Simulation summary

formula	symmetry	system	method	remark	result
intermetallic FePd7	Fm-3m	-	HSE	-	density of states within about 0.2 eV of the Fermi level 0.478 states/eV per atom; spin polarisation near the Fermi level -63.19 %; largest spin moment on one atom 3.842 μB
TiPt2S3Se3	P3m1	cell parameters taken from HfPt2S3Se3	rVV10	without LO-TO splitting	highest zone-center phonon 305 cm-1
sodium zirconium oxide	C2/c	cell parameters taken from Na2TiO3	r²SCAN	-	calculated band gap 4.56 eV
K3AuO	Pm-3m	-	r²SCAN	-	formation energy -0.84 eV/atom